[LAK with a full core hole on r2SCAN geometries] amorphous InGaZnO4, O atom (neighbours Ga at 1.83 Å (which has 4 O), Zn at 1.87 Å (4 O), In at 2.18 Å (6 O)), defect-free, quenched sample 2, 1 eV broadening, energy scale calibrated to ZnO's measured peak (remark: such values missed their lab check; a learned potential made the glass): O K-edge absorption onset at a cross section of 0.25 Mb = 532.01 eV, absorption-weighted mean photon energy ⟨E⟩ at the O K edge from 528 to 548 eV = 538.85 eV, location of the 1st of 4 maxima in the O K-edge absorption cross-section = 534.8 eV, O K-edge XAS peak position (peak 2 of 4) = 537.7 eV, O K-edge XAS peak energy E_peak (3rd of 4) = 543.0 eV, O K-edge XAS peak position (4th of 4 peaks) = 547.0 eV